Calculated properties

| Compound | Symmetry | Case | Theory | Remark | Result |
|---|---|---|---|---|---|
| CdHgZn₂Te₄ | Pm | +2.4% (001) biaxial strain | r2SCAN meta-GGA | - | hole effective mass (harmonic mean over directions) 0.175 m_0; E_strained − E_unstrained 8.571 meV per atom; average of the two in-plane principal stresses (tension taken as positive) 1.791 GPa |
| CoCr2Se4 | C2/m | +1.5% biaxial strain in the (001) plane | DFT (PBEsol) | - | mean atomic volume 17.5 A^3/atom |
| ZnAg₃ | Pm3̄m | - | r2SCAN meta-GGA | - | bulk modulus B0 104 GPa |
| Ti₄Cu₃ | I4/mmm | - | EAM (force field) | - | mean atomic volume 15.2 A^3/atom |
| AgRhSe₂ | R3̄m | same cell size and shape as NaRhSe₂ | HSE06 hybrid DFT | - | theoretical min. direct gap 1.275 eV |
| Ta₂MoO₈ | Cmm2 | 15 GPa | r2SCAN meta-GGA | - | maximum first-shell bond length around molybdenum 1.870 Å; ΔV/V -6.034 % |
| C₅H₅FBrN | P2₁/m | - | HSE06+D3 | - | theoretical E_gap 3.61 eV |
| Sn₄AlC₂Se | P6̄m2 | - | DFT (PBEsol) | - | mean atomic volume 18.5 A^3/atom |
| W₅S₆ | P3̄1c | same cell size and shape as Cr₅S₆ | r2SCAN meta-GGA | - | mean nearest-neighbour distance 2.463 Å; W-site bond length averaged over the 6 nearest neighbours 2.514 Å |
| Ba₂NiCuAs₂ | P6̄m2 | - | DFT (PBEsol) | - | theoretical E_gap 0.00 eV |
| La2Er2In2O | I4/mmm | - | r2SCAN meta-GGA | - | formation energy from the elements -1.53 eV/atom |
| BaZn₂Bi₂ | P3̄m1 | - | DFT (PBEsol) | - | mean atomic volume 30.1 A^3/atom |
| AgCuZnSiS₄ | I4̄ | - | DFT (PBEsol) | - | electron effective mass 0.19 m_0 |
| Mn₅Pt | Pmmm | same cell size and shape as Mn₅Co | PBEsol+DMFT | - | largest screened d-shell local moment in the paramagnetic phase 0.417 Bohr magnetons; largest instantaneous d-shell magnetic moment 2.025 Bohr magnetons; mass enhancement m*/m 1.438 |
| CsCl-type MnPd | - | -3% equibiaxial strain in (111), other strain components zero | PBEsol+DMFT | not the ground state | largest screened d-shell local moment in the paramagnetic phase 3.853 Bohr magnetons; largest instantaneous d-shell magnetic moment 3.945 Bohr magnetons |
| LaZrPd₂Ge₂ | P3̄m1 | - | r2SCAN meta-GGA | - | mean atomic volume 20.2 A^3/atom |
| Nb₅WC₃N₃ | P3m1 | - | BEEF-vdW | - | mean density of states in a window of roughly ±0.4 eV centred on EF 0.391 states/eV per atom |
| Cs₄NaLiB₂P₄ | Cm | - | r2SCAN meta-GGA | - | mean atomic volume 30.8 A^3/atom |
| NiCuPTe2 | Cmc21 | - | PBEsol+DMFT | - | largest screened d-shell local moment in the paramagnetic phase 0.080 Bohr magnetons; largest instantaneous d-shell magnetic moment 1.035 Bohr magnetons; mass enhancement m*/m 1.093 |
| ordered Ta₀.₅Nb₀.₅Co₃ | Pmm2 | - | PBEsol+DMFT | - | largest screened d-shell local moment in the paramagnetic phase 0.467 Bohr magnetons; largest instantaneous d-shell magnetic moment 1.743 Bohr magnetons; mass enhancement m*/m 1.700 |
| Cr3N2 | R-3c | - | RPA@r2SCAN | doubtful: it includes the strain energy of another functional's geometry | formation energy from the elements -0.39 eV/atom |
| GeC | P3m1 | 4 GPa | HISS | - | electron effective mass 0.46 m_0 |
| Ba₄AsTe₂Br | I4/mmm | - | DFT (PBEsol) | - | bulk modulus B0 30 GPa |
| Pb5SSe2Te2 | R-3m | R-3m order with 43% unlike pairs | r2SCAN meta-GGA | - | mean atomic volume 30.9 A^3/atom |